Relaxed structures from a DFT study of Mo substituting for Al at the Σ5 (310)[001] symmetric tilt grain boundary in L12 Al3Sc

They can include metastable forms and reference structures, such as a clean host or a free molecule. Learned potentials proposed many of the starting structures, and made any amorphous part.

A periodic cell (Al131MoSc44), relaxed in r2SCAN with the first 24 atoms held:
176
Lattice="8.1732 0 0 4.0866 12.923 0 0 0 29.1493" pbc="T T T"
Al 3.065 8.679 0.652
Al 7.152 8.679 0.652
Al 3.065 2.18 0.864
Al 7.152 2.18 0.864
Al 1.022 0.281 1.239
Al 5.108 0.281 1.239
Al 5.108 6.674 1.205
Al 9.195 6.674 1.205
Al 3.065 4.714 1.862
Al 7.152 4.714 1.862
Sc 7.152 11.267 1.947
Sc 11.238 11.267 1.947
Al 3.065 8.885 27.265
Al 7.152 8.885 27.265
Al 3.065 2.257 27.366
Al 7.152 2.257 27.366
Sc 5.108 10.694 28.375
Sc 9.195 10.694 28.375
Al 7.152 12.734 28.604
Al 11.238 12.734 28.604
Sc 5.108 3.984 28.725
Sc 9.195 3.984 28.725
Al 3.065 6.12 28.768
Al 7.152 6.12 28.768
Al 5.107 9.309 2.435
Al 9.195 9.309 2.434
Al 1.022 2.917 2.507
Al 5.109 2.918 2.507
Sc 3.065 7.353 3.223
Sc 7.152 7.354 3.222
Al 3.065 0.917 3.26
Al 7.152 0.92 3.259
Al 5.108 5.425 3.859
Al 9.194 5.425 3.858
Al 5.109 11.902 3.856
Al 9.193 11.902 3.856
Sc 3.065 3.513 4.542
Sc 7.152 3.514 4.543
Al 7.151 9.944 4.494
Al 11.238 9.943 4.491
Al 1.021 1.556 5.16
Al 5.108 1.557 5.16
Al 5.108 8.009 5.157
Al 9.195 8.009 5.157
Al 3.064 6.072 5.825
Al 7.15 6.076 5.823
Sc 7.15 12.533 5.804
Sc 11.237 12.534 5.789
Al 5.106 10.585 6.435
Al 9.196 10.585 6.436
Al 5.107 4.144 6.479
Al 9.194 4.144 6.479
Al 3.064 2.19 7.114
Al 7.15 2.193 7.119
Sc 3.063 8.644 7.118
Sc 7.15 8.651 7.122
Al 1.019 0.247 7.746
Al 5.108 0.248 7.747
Al 5.105 6.711 7.761
Al 9.195 6.71 7.761
Sc 3.062 4.759 8.439
Sc 7.149 4.783 8.426
Al 7.15 11.236 8.386
Al 11.237 11.224 8.366
Al 1.012 2.826 9.08
Al 5.113 2.826 9.079
Al 5.11 9.296 9.056
Al 9.189 9.296 9.056
Sc 3.063 0.873 9.667
Sc 7.149 0.875 9.663
Al 3.062 7.338 9.759
Al 7.149 7.348 9.763
Al 5.107 5.456 10.375
Al 9.19 5.455 10.375
Al 5.054 11.91 10.382
Al 9.244 11.911 10.381
Sc 11.237 9.931 10.938
Sc 7.15 9.952 10.92
Al 3.062 3.4 11.017
Al 7.149 3.43 11.004
Al 0.945 1.442 11.665
Al 5.181 1.442 11.666
Al 5.121 8.046 11.771
Al 9.179 8.046 11.771
Al 7.151 12.5 12.295
Sc 3.063 5.991 12.398
Sc 7.149 5.998 12.403
Mo 11.237 12.412 12.411
Al 5.105 3.99 12.67
Al 9.192 3.991 12.671
Al 5.09 10.7 12.79
Al 9.209 10.7 12.79
Sc 3.063 2.225 13.791
Sc 7.147 2.251 13.847
Al 1.02 0.218 13.98
Al 5.108 0.218 13.979
Sc 7.15 9.009 14.141
Al 5.105 6.856 14.2
Al 9.197 6.853 14.201
Sc 3.064 9.032 14.158
Al 5.099 4.29 15.199
Al 9.206 4.288 15.2
Al 5.129 10.752 15.447
Al 9.171 10.752 15.447
Al 11.238 12.629 15.613
Al 7.152 12.646 15.745
Al 3.065 6.282 15.775
Al 7.151 6.263 15.772
Al 5.108 8.229 16.446
Al 9.197 8.228 16.447
Sc 1.025 1.679 16.504
Sc 5.104 1.68 16.503
Al 3.065 3.633 16.998
Al 7.152 3.63 16.989
Al 7.15 10.02 17.092
Al 11.237 10.033 17.062
Sc 5.108 5.586 17.783
Sc 9.195 5.585 17.783
Al 5.106 12.027 17.813
Al 9.196 12.028 17.813
Al 3.066 1.039 18.408
Al 7.153 1.039 18.405
Al 3.065 7.513 18.421
Al 7.152 7.514 18.42
Al 1.025 2.994 19.049
Al 5.107 2.994 19.049
Sc 5.107 9.433 19.101
Sc 9.194 9.433 19.101
Al 3.064 4.926 19.714
Al 7.151 4.924 19.714
Al 7.15 11.38 19.727
Al 11.237 11.378 19.717
Sc 1.019 0.397 20.346
Sc 5.112 0.396 20.346
Al 5.109 6.86 20.382
Al 9.195 6.859 20.382
Al 3.065 2.34 20.996
Al 7.151 2.34 20.996
Al 3.065 8.792 21.038
Al 7.151 8.79 21.041
Sc 5.109 4.282 21.675
Sc 9.195 4.282 21.675
Al 5.108 10.734 21.677
Al 9.195 10.734 21.677
Al 3.065 6.215 22.312
Al 7.151 6.218 22.311
Al 7.152 12.668 22.297
Al 11.239 12.666 22.299
Al 1.022 1.689 22.934
Al 5.108 1.69 22.934
Sc 5.108 8.151 22.991
Sc 9.196 8.15 22.992
Al 3.065 3.638 23.611
Al 7.152 3.638 23.611
Al 7.153 10.087 23.637
Al 11.239 10.087 23.64
Sc 5.108 12.039 24.244
Sc 9.196 12.039 24.244
Al 5.108 5.573 24.312
Al 9.195 5.573 24.313
Al 3.065 1.031 24.872
Al 7.152 1.031 24.872
Al 3.067 7.466 24.935
Al 7.153 7.466 24.935
Sc 1.022 2.97 25.48
Sc 5.108 2.97 25.481
Al 5.108 9.49 25.588
Al 9.195 9.491 25.588
Al 7.151 11.405 26.224
Al 11.238 11.405 26.224
Al 3.066 4.863 26.336
Al 7.153 4.864 26.337
Al 1.021 0.449 26.894
Al 5.108 0.449 26.893
Sc 5.108 6.902 26.94
Sc 9.195 6.901 26.94

A periodic cell (Al131MoSc44), relaxed in r2SCAN with the first 24 atoms held:
176
Lattice="8.1732 0 0 4.0866 12.923 0 0 0 29.1493" pbc="T T T"
Al 3.065 8.679 0.652
Al 7.152 8.679 0.652
Al 3.065 2.18 0.864
Al 7.152 2.18 0.864
Al 1.022 0.281 1.239
Al 5.108 0.281 1.239
Al 5.108 6.674 1.205
Al 9.195 6.674 1.205
Al 3.065 4.714 1.862
Al 7.152 4.714 1.862
Sc 7.152 11.267 1.947
Sc 11.238 11.267 1.947
Al 3.065 8.885 27.265
Al 7.152 8.885 27.265
Al 3.065 2.257 27.366
Al 7.152 2.257 27.366
Sc 5.108 10.694 28.375
Sc 9.195 10.694 28.375
Al 7.152 12.734 28.604
Al 11.238 12.734 28.604
Sc 5.108 3.984 28.725
Sc 9.195 3.984 28.725
Al 3.065 6.12 28.768
Al 7.152 6.12 28.768
Al 5.108 9.307 2.432
Al 9.195 9.307 2.434
Al 1.022 2.916 2.504
Al 5.109 2.916 2.504
Sc 3.064 7.348 3.22
Sc 7.152 7.348 3.221
Al 3.066 0.916 3.256
Al 7.151 0.915 3.257
Al 9.194 11.901 3.85
Al 5.108 5.418 3.856
Al 9.194 5.418 3.855
Al 5.107 11.898 3.851
Sc 3.064 3.506 4.54
Sc 7.153 3.506 4.54
Al 7.149 9.937 4.488
Al 11.239 9.937 4.488
Al 5.107 7.999 5.15
Al 1.021 1.553 5.161
Al 5.107 1.554 5.158
Al 9.194 7.999 5.151
Al 3.061 6.061 5.824
Al 7.153 6.061 5.824
Sc 7.151 12.53 5.787
Sc 11.237 12.53 5.787
Al 5.108 10.578 6.433
Al 9.194 10.581 6.434
Al 5.108 4.128 6.48
Al 9.194 4.128 6.484
Al 3.069 2.183 7.117
Al 7.145 2.183 7.118
Sc 3.063 8.633 7.107
Sc 7.15 8.633 7.106
Al 1.02 0.248 7.733
Al 5.107 0.251 7.736
Al 5.107 6.698 7.752
Al 9.194 6.698 7.758
Sc 3.064 4.755 8.441
Sc 7.148 4.755 8.441
Al 7.147 11.224 8.363
Al 11.238 11.225 8.363
Al 5.107 9.27 9.035
Al 9.192 9.271 9.039
Al 1.019 2.808 9.084
Al 5.106 2.814 9.082
Sc 3.067 0.859 9.679
Sc 7.146 0.859 9.68
Al 3.067 7.336 9.756
Al 7.145 7.336 9.756
Al 5.106 11.873 10.288
Al 9.192 11.883 10.318
Al 5.105 5.437 10.385
Al 9.191 5.447 10.376
Sc 7.154 9.944 10.899
Sc 11.232 9.943 10.899
Al 3.054 3.389 11.038
Al 7.158 3.39 11.038
Al 5.107 1.459 11.684
Al 1.02 1.397 11.774
Al 9.192 8.044 11.754
Al 5.106 8.071 11.786
Sc 3.061 5.995 12.388
Sc 7.151 5.994 12.388
Al 7.1 12.455 12.4
Al 11.287 12.455 12.405
Al 5.106 3.985 12.701
Al 9.193 3.989 12.677
Al 5.106 10.704 12.77
Al 9.194 10.669 12.783
Sc 3.032 2.2 13.85
Sc 7.179 2.198 13.848
Al 5.104 0.177 14.065
Sc 3.071 8.958 14.136
Sc 7.141 8.962 14.137
Mo 1.027 0.073 14.218
Al 5.107 6.817 14.189
Al 9.193 6.849 14.186
Al 5.111 4.288 15.225
Al 9.196 4.32 15.2
Al 9.192 10.729 15.429
Al 5.105 10.723 15.456
Al 3.064 6.294 15.778
Al 7.152 6.294 15.778
Al 7.155 12.659 15.81
Al 11.237 12.66 15.802
Al 5.109 8.239 16.418
Al 9.195 8.216 16.443
Sc 1.022 1.73 16.47
Sc 5.11 1.712 16.527
Al 3.075 3.663 17.004
Al 7.143 3.663 17.007
Al 7.179 10.039 17.077
Al 11.207 10.039 17.076
Sc 5.109 5.608 17.791
Sc 9.196 5.596 17.795
Al 9.195 12.038 17.804
Al 5.109 12.066 17.79
Al 3.075 1.046 18.41
Al 7.143 1.046 18.412
Al 3.062 7.529 18.415
Al 7.154 7.529 18.415
Al 1.022 3.009 19.06
Al 5.11 3.003 19.065
Sc 9.195 9.436 19.112
Sc 5.108 9.453 19.086
Al 3.065 4.933 19.719
Al 7.152 4.934 19.718
Al 7.16 11.386 19.725
Al 11.229 11.387 19.727
Sc 1.023 0.399 20.343
Sc 5.109 0.401 20.36
Al 5.109 6.875 20.384
Al 9.196 6.87 20.389
Al 3.063 2.35 21.003
Al 7.154 2.35 21.003
Al 3.067 8.799 21.039
Al 7.151 8.798 21.04
Sc 5.109 4.287 21.676
Sc 9.196 4.292 21.68
Al 5.109 10.739 21.674
Al 9.195 10.74 21.682
Al 3.066 6.224 22.315
Al 7.151 6.225 22.315
Al 7.152 12.671 22.301
Al 11.24 12.671 22.301
Al 1.023 1.695 22.937
Al 5.108 1.696 22.942
Sc 5.109 8.157 22.993
Sc 9.196 8.153 22.996
Al 3.065 3.643 23.615
Al 7.152 3.643 23.615
Al 7.153 10.092 23.638
Al 11.239 10.092 23.638
Sc 5.109 12.043 24.245
Sc 9.195 12.043 24.249
Al 5.108 5.577 24.315
Al 9.195 5.577 24.316
Al 3.066 1.036 24.872
Al 7.153 1.036 24.872
Al 3.067 7.468 24.937
Al 7.153 7.469 24.937
Sc 1.022 2.974 25.484
Sc 5.109 2.974 25.485
Al 5.108 9.493 25.589
Al 9.195 9.493 25.589
Al 7.151 11.407 26.224
Al 11.238 11.407 26.224
Al 3.066 4.866 26.339
Al 7.152 4.867 26.338
Al 5.109 0.45 26.895
Al 1.021 0.451 26.895
Sc 5.109 6.904 26.942
Sc 9.195 6.903 26.943

A periodic cell (Al131MoSc44), relaxed in r2SCAN with the first 24 atoms held:
176
Lattice="8.1732 0 0 4.0866 12.923 0 0 0 29.1493" pbc="T T T"
Al 3.065 8.679 0.652
Al 7.152 8.679 0.652
Al 3.065 2.18 0.864
Al 7.152 2.18 0.864
Al 1.022 0.281 1.239
Al 5.108 0.281 1.239
Al 5.108 6.674 1.205
Al 9.195 6.674 1.205
Al 3.065 4.714 1.862
Al 7.152 4.714 1.862
Sc 7.152 11.267 1.947
Sc 11.238 11.267 1.947
Al 3.065 8.885 27.265
Al 7.152 8.885 27.265
Al 3.065 2.257 27.366
Al 7.152 2.257 27.366
Sc 5.108 10.694 28.375
Sc 9.195 10.694 28.375
Al 7.152 12.734 28.604
Al 11.238 12.734 28.604
Sc 5.108 3.984 28.725
Sc 9.195 3.984 28.725
Al 3.065 6.12 28.768
Al 7.152 6.12 28.768
Al 5.108 9.31 2.434
Al 9.195 9.309 2.434
Al 1.022 2.919 2.503
Al 5.109 2.918 2.504
Sc 3.066 7.354 3.219
Sc 7.152 7.354 3.219
Al 3.065 0.917 3.254
Al 7.154 0.917 3.254
Al 5.109 5.427 3.853
Al 9.195 5.427 3.854
Al 5.107 11.903 3.851
Al 9.195 11.901 3.851
Sc 3.067 3.515 4.536
Sc 7.152 3.515 4.535
Al 7.153 9.941 4.492
Al 11.236 9.942 4.492
Al 5.109 1.559 5.149
Al 1.023 1.559 5.152
Al 5.109 8.008 5.154
Al 9.195 8.006 5.154
Al 3.064 6.075 5.819
Al 7.152 6.074 5.819
Sc 7.152 12.535 5.786
Sc 11.237 12.535 5.786
Al 5.108 10.587 6.439
Al 9.195 10.585 6.439
Al 5.108 4.144 6.473
Al 9.195 4.144 6.469
Al 3.065 2.195 7.104
Al 7.152 2.195 7.104
Sc 3.065 8.641 7.121
Sc 7.151 8.641 7.121
Al 1.021 0.256 7.724
Al 5.108 0.256 7.73
Al 5.108 6.708 7.761
Al 9.195 6.707 7.758
Sc 3.064 4.771 8.424
Sc 7.151 4.771 8.424
Al 7.148 11.231 8.368
Al 11.239 11.231 8.368
Al 1.021 2.828 9.048
Al 9.195 9.279 9.05
Al 5.107 2.836 9.077
Al 5.108 9.269 9.058
Sc 3.063 0.877 9.661
Sc 7.152 0.878 9.66
Al 3.061 7.335 9.77
Al 7.155 7.336 9.771
Al 5.107 11.886 10.3
Al 9.195 11.886 10.302
Al 5.107 5.447 10.379
Al 9.194 5.429 10.395
Sc 7.155 9.944 10.914
Sc 11.233 9.944 10.914
Al 3.049 3.419 11.019
Al 7.165 3.419 11.019
Al 1.022 1.508 11.634
Al 5.108 1.503 11.644
Al 5.107 8.043 11.78
Al 9.194 8.039 11.803
Al 7.156 12.474 12.316
Al 11.233 12.474 12.315
Sc 3.054 5.981 12.422
Sc 7.162 5.983 12.422
Al 5.107 4.002 12.674
Al 9.195 4.006 12.751
Al 5.108 10.659 12.786
Al 9.194 10.67 12.787
Sc 3.043 2.247 13.834
Sc 7.171 2.249 13.836
Al 1.021 0.179 14.014
Al 5.108 0.203 14.027
Al 5.109 6.828 14.226
Al 9.196 6.802 14.206
Sc 3.066 8.966 14.159
Sc 7.151 8.965 14.157
Al 5.104 4.279 15.211
Mo 9.199 4.387 15.249
Al 5.108 10.755 15.442
Al 9.195 10.771 15.439
Al 3.021 6.181 15.738
Al 7.197 6.174 15.734
Al 7.15 12.666 15.815
Al 11.242 12.664 15.819
Al 5.108 8.227 16.446
Al 9.199 8.236 16.42
Sc 1.023 1.723 16.459
Sc 5.109 1.676 16.52
Al 7.192 3.653 16.947
Al 3.025 3.653 16.953
Al 7.151 10.042 17.075
Al 11.238 10.041 17.074
Sc 5.11 5.592 17.799
Sc 9.194 5.58 17.811
Al 5.108 12.046 17.818
Al 9.196 12.036 17.83
Al 3.061 1.061 18.414
Al 7.157 1.062 18.414
Al 3.07 7.513 18.398
Al 7.146 7.514 18.398
Al 5.11 3.002 19.048
Al 1.022 2.983 19.082
Sc 5.108 9.428 19.105
Sc 9.195 9.433 19.103
Al 3.07 4.914 19.714
Al 7.146 4.915 19.715
Al 7.151 11.38 19.719
Al 11.238 11.38 19.719
Sc 1.023 0.391 20.368
Sc 5.109 0.402 20.354
Al 5.109 6.858 20.381
Al 9.195 6.859 20.388
Al 3.061 2.337 21.016
Al 7.155 2.337 21.017
Al 3.063 8.789 21.038
Al 7.154 8.789 21.039
Sc 5.109 4.279 21.678
Sc 9.195 4.28 21.69
Al 5.109 10.732 21.681
Al 9.196 10.732 21.68
Al 3.064 6.215 22.316
Al 7.154 6.215 22.315
Al 7.153 12.668 22.306
Al 11.238 12.668 22.306
Al 1.022 1.687 22.948
Al 5.109 1.69 22.943
Sc 5.109 8.146 22.99
Sc 9.196 8.148 22.995
Al 3.066 3.637 23.618
Al 7.151 3.637 23.618
Al 7.153 10.085 23.636
Al 11.239 10.086 23.636
Sc 5.109 12.036 24.249
Sc 9.196 12.037 24.249
Al 5.109 5.572 24.318
Al 9.195 5.573 24.319
Al 3.066 1.03 24.878
Al 7.154 1.03 24.877
Al 3.067 7.463 24.938
Al 7.153 7.463 24.937
Sc 1.022 2.971 25.487
Sc 5.109 2.971 25.488
Al 5.108 9.488 25.588
Al 9.195 9.489 25.589
Al 7.151 11.405 26.225
Al 11.238 11.405 26.225
Al 3.065 4.866 26.34
Al 7.152 4.865 26.34
Al 1.022 0.447 26.897
Al 5.108 0.449 26.896
Sc 5.108 6.903 26.944
Sc 9.195 6.902 26.942

A slab (Al131MoSc44), relaxed in r2SCAN with the first 24 atoms held:
176
Lattice="8.1732 0 0 4.0866 12.923 0 0 0 42.1" pbc="T T F"
Al 3.065 2.261 19.645
Al 7.152 2.261 19.645
Al 3.065 8.894 19.55
Al 7.152 8.894 19.55
Sc 5.108 10.706 20.662
Sc 9.195 10.706 20.662
Al 7.152 12.741 20.888
Al 11.238 12.741 20.888
Sc 5.108 3.992 20.997
Sc 9.195 3.992 20.997
Al 3.065 6.126 21.046
Al 7.152 6.126 21.046
Al 3.065 8.679 22.084
Al 7.152 8.679 22.084
Al 3.065 2.187 22.296
Al 7.152 2.187 22.296
Al 5.108 6.667 22.637
Al 9.195 6.667 22.637
Al 1.022 0.276 22.675
Al 5.108 0.276 22.675
Al 3.065 4.716 23.289
Al 7.152 4.716 23.289
Sc 7.152 11.261 23.374
Sc 11.238 11.261 23.374
Al 9.189 6.718 6.55
Al 5.116 6.716 6.551
Sc 7.152 8.952 6.649
Sc 3.065 8.892 6.749
Al 5.118 4.262 7.504
Al 9.183 4.263 7.505
Al 5.07 10.748 7.667
Al 9.234 10.748 7.666
Al 7.152 12.436 8.067
Al 3.065 6.257 8.194
Al 7.153 6.325 8.208
Al 11.239 12.5 8.211
Sc 1.037 1.627 8.619
Sc 5.095 1.627 8.619
Al 5.057 8.244 8.821
Al 9.243 8.243 8.818
Al 3.064 3.623 9.302
Al 7.151 3.617 9.309
Al 7.154 10.013 9.402
Mo 11.237 10.037 9.375
Al 9.273 11.959 10.049
Sc 5.122 5.586 10.146
Sc 9.182 5.587 10.147
Al 5.03 11.959 10.051
Al 3.067 1 10.611
Al 7.153 1.061 10.628
Al 7.152 7.516 10.735
Al 3.066 7.575 10.68
Al 1.022 2.965 11.301
Al 5.108 2.964 11.301
Sc 5.113 9.42 11.448
Sc 9.192 9.42 11.447
Al 11.239 11.353 11.911
Al 3.065 4.887 12.011
Al 7.152 4.882 12.019
Al 7.154 11.39 11.968
Sc 1.027 0.39 12.614
Sc 5.104 0.391 12.613
Al 5.094 6.843 12.701
Al 9.211 6.843 12.701
Al 3.065 2.329 13.263
Al 7.152 2.328 13.259
Al 3.065 8.788 13.371
Al 7.152 8.791 13.352
Sc 5.106 4.263 13.968
Sc 9.197 4.264 13.968
Al 5.093 10.739 13.964
Al 9.214 10.739 13.965
Al 3.065 6.202 14.633
Al 7.152 6.2 14.624
Al 7.152 12.674 14.568
Al 11.239 12.667 14.56
Al 1.026 1.684 15.21
Al 5.104 1.684 15.21
Sc 5.109 8.145 15.293
Sc 9.196 8.145 15.294
Al 3.065 3.633 15.901
Al 7.152 3.631 15.899
Al 7.152 10.088 15.928
Al 11.238 10.085 15.931
Sc 5.107 12.041 16.522
Sc 9.197 12.042 16.523
Al 5.11 5.567 16.61
Al 9.193 5.567 16.609
Al 3.064 1.032 17.149
Al 7.152 1.034 17.147
Al 3.065 7.459 17.231
Al 7.151 7.46 17.229
Sc 1.022 2.966 17.766
Sc 5.109 2.966 17.766
Al 5.11 9.496 17.875
Al 9.194 9.497 17.876
Al 7.153 11.412 18.505
Al 11.239 11.412 18.504
Al 3.066 4.866 18.624
Al 7.153 4.866 18.622
Al 1.022 0.452 19.175
Al 5.109 0.452 19.175
Sc 5.109 6.911 19.227
Sc 9.194 6.911 19.227
Al 1.021 2.923 23.929
Al 5.107 2.923 23.93
Al 5.109 9.308 23.863
Al 9.195 9.308 23.864
Sc 3.065 7.354 24.645
Sc 7.151 7.354 24.645
Al 3.064 0.916 24.686
Al 7.15 0.916 24.686
Al 5.107 5.429 25.288
Al 9.194 5.429 25.287
Al 5.109 11.904 25.281
Al 9.196 11.904 25.281
Al 7.152 9.946 25.92
Al 11.239 9.946 25.92
Sc 3.063 3.516 25.959
Sc 7.15 3.516 25.958
Al 1.02 1.565 26.587
Al 5.107 1.565 26.587
Al 5.108 8.012 26.576
Al 9.195 8.012 26.576
Al 3.063 6.079 27.248
Al 7.15 6.079 27.249
Sc 7.151 12.541 27.221
Sc 11.238 12.541 27.222
Al 5.107 4.146 27.904
Al 9.193 4.146 27.904
Al 5.107 10.597 27.87
Al 9.194 10.597 27.869
Al 3.064 2.208 28.545
Al 7.15 2.208 28.545
Sc 3.065 8.654 28.533
Sc 7.151 8.655 28.533
Al 1.022 0.277 29.17
Al 5.108 0.277 29.17
Al 5.107 6.727 29.181
Al 9.194 6.727 29.181
Al 7.151 11.25 29.813
Al 11.238 11.25 29.813
Sc 3.064 4.791 29.867
Sc 7.151 4.791 29.867
Al 1.022 2.85 30.5
Al 5.108 2.85 30.5
Al 5.107 9.301 30.47
Al 9.194 9.301 30.47
Sc 3.065 0.907 31.115
Sc 7.151 0.907 31.115
Al 3.064 7.376 31.182
Al 7.151 7.376 31.182
Al 5.108 11.907 31.744
Al 9.195 11.907 31.744
Al 5.108 5.422 31.835
Al 9.195 5.422 31.835
Sc 7.152 9.973 32.37
Sc 11.238 9.973 32.37
Al 3.064 3.471 32.48
Al 7.15 3.471 32.48
Al 1.021 1.52 33.118
Al 5.108 1.52 33.118
Al 5.107 8.034 33.091
Al 9.193 8.034 33.091
Sc 3.064 6.076 33.781
Sc 7.15 6.076 33.781
Al 7.151 12.476 33.858
Al 11.238 12.477 33.858
Al 5.107 4.102 34.298
Al 9.194 4.102 34.298
Al 5.11 10.725 34.256
Al 9.196 10.725 34.256
Sc 3.064 2.188 35.087
Sc 7.151 2.188 35.087
Al 1.019 0.212 35.594
Al 5.106 0.212 35.594

A slab (Al131MoSc44), relaxed in r2SCAN with the first 24 atoms held:
176
Lattice="8.1732 0 0 4.0866 12.923 0 0 0 42.1" pbc="T T F"
Al 3.065 2.261 19.645
Al 7.152 2.261 19.645
Al 3.065 8.894 19.55
Al 7.152 8.894 19.55
Sc 5.108 10.706 20.662
Sc 9.195 10.706 20.662
Al 7.152 12.741 20.888
Al 11.238 12.741 20.888
Sc 5.108 3.992 20.997
Sc 9.195 3.992 20.997
Al 3.065 6.126 21.046
Al 7.152 6.126 21.046
Al 3.065 8.679 22.084
Al 7.152 8.679 22.084
Al 3.065 2.187 22.296
Al 7.152 2.187 22.296
Al 5.108 6.667 22.637
Al 9.195 6.667 22.637
Al 1.022 0.276 22.675
Al 5.108 0.276 22.675
Al 3.065 4.716 23.289
Al 7.152 4.716 23.289
Sc 7.152 11.261 23.374
Sc 11.238 11.261 23.374
Al 5.108 6.805 6.446
Al 9.198 6.627 6.502
Sc 2.877 9.025 6.666
Sc 7.344 9.019 6.665
Al 9.195 4.221 7.476
Al 5.109 4.334 7.463
Al 5.112 10.811 7.644
Mo 9.193 10.68 7.986
Al 11.144 12.446 8.038
Al 7.248 12.451 8.039
Al 3.092 6.309 8.16
Al 7.129 6.308 8.157
Sc 1.022 1.579 8.605
Sc 5.111 1.641 8.623
Al 5.106 8.236 8.753
Al 9.197 8.198 8.794
Al 3.054 3.625 9.284
Al 7.162 3.625 9.28
Al 7.145 10.039 9.455
Al 11.248 10.039 9.453
Sc 5.11 5.584 10.133
Sc 9.197 5.622 10.118
Al 5.108 12.007 10.063
Al 9.196 12.045 10.128
Al 3.068 1.042 10.618
Al 7.152 1.04 10.619
Al 3.08 7.514 10.737
Al 7.141 7.514 10.739
Al 1.024 2.971 11.277
Al 5.11 2.974 11.296
Sc 5.11 9.436 11.431
Sc 9.197 9.438 11.422
Al 3.06 4.892 12.002
Al 7.16 4.892 12.002
Al 7.148 11.383 12.024
Al 11.246 11.381 12.024
Sc 1.023 0.402 12.625
Sc 5.111 0.396 12.627
Al 9.197 6.849 12.697
Al 5.11 6.853 12.695
Al 3.065 2.333 13.255
Al 7.155 2.333 13.256
Al 3.066 8.792 13.356
Al 7.152 8.793 13.356
Sc 5.11 4.267 13.957
Sc 9.196 4.258 13.96
Al 5.111 10.734 13.972
Al 9.197 10.732 13.983
Al 3.065 6.202 14.619
Al 7.154 6.202 14.618
Al 7.153 12.671 14.579
Al 11.24 12.673 14.579
Al 1.023 1.687 15.215
Al 5.11 1.686 15.212
Sc 5.11 8.146 15.291
Sc 9.196 8.143 15.294
Al 3.066 3.635 15.897
Al 7.153 3.635 15.897
Al 7.154 10.086 15.932
Al 11.238 10.086 15.932
Sc 5.11 12.041 16.525
Sc 9.196 12.041 16.535
Al 5.109 5.569 16.604
Al 9.196 5.567 16.605
Al 3.065 1.034 17.154
Al 7.152 1.034 17.155
Al 3.066 7.461 17.227
Al 7.151 7.46 17.228
Sc 1.023 2.967 17.765
Sc 5.109 2.969 17.764
Al 5.109 9.494 17.876
Al 9.195 9.494 17.878
Al 7.152 11.412 18.508
Al 11.241 11.412 18.508
Al 3.066 4.867 18.619
Al 7.152 4.866 18.621
Al 1.022 0.453 19.178
Al 5.109 0.454 19.178
Sc 5.108 6.909 19.225
Sc 9.196 6.909 19.223
Al 1.021 2.923 23.929
Al 5.107 2.923 23.929
Al 5.109 9.308 23.864
Al 9.196 9.308 23.863
Sc 3.065 7.354 24.644
Sc 7.151 7.354 24.644
Al 3.064 0.916 24.686
Al 7.151 0.915 24.686
Al 5.108 5.429 25.287
Al 9.194 5.429 25.287
Al 5.109 11.903 25.281
Al 9.196 11.904 25.281
Al 7.152 9.945 25.919
Al 11.239 9.945 25.919
Sc 3.063 3.515 25.958
Sc 7.15 3.515 25.958
Al 1.021 1.564 26.587
Al 5.107 1.564 26.587
Al 5.108 8.012 26.576
Al 9.195 8.011 26.576
Al 3.063 6.079 27.248
Al 7.15 6.079 27.248
Sc 7.152 12.541 27.221
Sc 11.239 12.541 27.221
Al 5.107 4.146 27.904
Al 9.193 4.146 27.903
Al 5.108 10.597 27.869
Al 9.194 10.597 27.869
Al 3.064 2.208 28.544
Al 7.15 2.207 28.544
Sc 3.065 8.654 28.533
Sc 7.151 8.654 28.533
Al 1.022 0.276 29.169
Al 5.109 0.276 29.169
Al 5.108 6.726 29.181
Al 9.194 6.726 29.181
Al 7.152 11.249 29.813
Al 11.239 11.249 29.813
Sc 3.064 4.79 29.867
Sc 7.151 4.79 29.867
Al 1.022 2.849 30.499
Al 5.109 2.849 30.499
Al 5.108 9.3 30.47
Al 9.194 9.3 30.47
Sc 3.065 0.907 31.114
Sc 7.152 0.907 31.114
Al 3.064 7.375 31.181
Al 7.151 7.375 31.182
Al 5.109 11.906 31.744
Al 9.195 11.906 31.743
Al 5.108 5.421 31.834
Al 9.195 5.421 31.834
Sc 7.152 9.973 32.369
Sc 11.239 9.973 32.369
Al 3.064 3.471 32.478
Al 7.151 3.471 32.478
Al 1.022 1.519 33.117
Al 5.108 1.519 33.117
Al 5.107 8.033 33.09
Al 9.194 8.033 33.09
Sc 3.064 6.075 33.779
Sc 7.151 6.075 33.779
Al 7.152 12.476 33.857
Al 11.238 12.476 33.857
Al 5.108 4.101 34.297
Al 9.194 4.101 34.297
Al 5.11 10.724 34.255
Al 9.197 10.724 34.255
Sc 3.064 2.187 35.085
Sc 7.151 2.187 35.085
Al 1.02 0.212 35.593
Al 5.106 0.212 35.593
